First-principles data

2H-WS<sub>2</sub> [P6<sub>3</sub>/mmc] by r²SCAN+D3(BJ) => electron effective mass 0.53 electron masses
cubic Li<sub>8</sub>S<sub>3</sub>O [Pm-3m], ε<sub>biax</sub> = +2.25% in the (001) plane, all other strains zero by DFT-PBEsol => electron effective mass 0.46 electron masses
orthorhombic NaLiSb<sub>2</sub>Se<sub>4</sub> [Pmm2], +2% [001] uniaxial strain by DFT-PBEsol (remark: doubtful: the gap is so narrow that the bands may be inverted) => electron effective mass 0.05 electron masses
trigonal ScGaN<sub>2</sub> [P3m1] by DFT-PBEsol => electron effective mass 0.21 electron masses
Cd3HgS3Se [P3m1] by revPBE (remark: doubtful: the gap is so narrow that the bands may be inverted) => electron effective mass 0.05 electron masses
tetragonal Li<sub>4</sub>PbSe<sub>2</sub>I<sub>2</sub> [P4/mmm] by mBJ => electron effective mass 0.33 electron masses
orthorhombic MgZnO<sub>2</sub> [Pmc2<sub>1</sub>], uniaxial strain ∥ [100]: +1.6%, transverse dimensions constant by DFT-PBEsol => electron effective mass 0.26 electron masses
hexagonal In<sub>2</sub>GaAlO<sub>6</sub> [P-6m2] by DFT-r2SCAN => electron effective mass 0.25 electron masses
tetragonal Pb<sub>2</sub>HfTiO<sub>6</sub> [P4/mmm] by DFT-PBEsol (remark: doubtful) => electron effective mass 0.72 electron masses
tetragonal Zn<sub>4</sub>SnSiO<sub>8</sub> [I-4] by DFT-PBEsol => electron effective mass 0.25 electron masses
trigonal Ga<sub>3</sub>AlIn<sub>2</sub>N<sub>6</sub> [P31m] by DFT-PBEsol => electron effective mass 0.14 electron masses
orthorhombic NaLaTi<sub>2</sub>O<sub>6</sub> [Amm2], at the lattice parameters of NaLaHf<sub>2</sub>O<sub>6</sub> by DFT-PBEsol => electron effective mass 2.24 electron masses
orthorhombic HfZr<sub>2</sub>SiO<sub>8</sub> [Pmmm], at 7.5 gigapascals by DFT-PBE => electron effective mass 0.59 electron masses
cubic Rb<sub>2</sub>SiF<sub>6</sub> [Fm-3m], at the lattice parameters of K<sub>2</sub>SiF<sub>6</sub> by DFT-PBEsol => electron effective mass 0.51 electron masses
rhombohedral Be<sub>3</sub>CdS<sub>2</sub>Se<sub>2</sub> [R3m], at the lattice parameters of Be<sub>3</sub>ZnS<sub>2</sub>Se<sub>2</sub> by DFT-PBEsol => electron effective mass 0.37 electron masses
BN [P63/mmc], +3.6% biaxial strain in the (0001) plane, other dimensions held by DFT-r2SCAN => electron effective mass 0.56 electron masses
MgCdCu4Si2Se8 [Pm], +2% biaxial strain in the (001) plane, other dimensions held by DFT-PBEsol => electron effective mass 0.08 electron masses
PbCdGeTe4 [I-4] by GLLB-SC => electron effective mass 0.48 electron masses
tetragonal PbTi<sub>2</sub>SnO<sub>6</sub> [P4/mmm], at 1.5 gigapascals by PBE+U (remark: doubtful) => electron effective mass 0.71 electron masses
In2Ga2S3Se [P3m1] by PBE+D3(BJ) => electron effective mass 0.14 electron masses
triclinic LuAgV<sub>4</sub>O<sub>12</sub> [P-1], +1% equibiaxial strain in (001) by DFT-PBEsol (remark: doubtful) => electron effective mass 2.47 electron masses
trigonal Ga<sub>5</sub>AlSb<sub>6</sub> [P3m1], at 3 gigapascals by DFT-r2SCAN => electron effective mass 0.07 electron masses
rock-salt NaF by WC => electron effective mass 0.56 electron masses
FeGa3 [P42/mnm] by DFT-r2SCAN (remark: doubtful) => electron effective mass 1.03 electron masses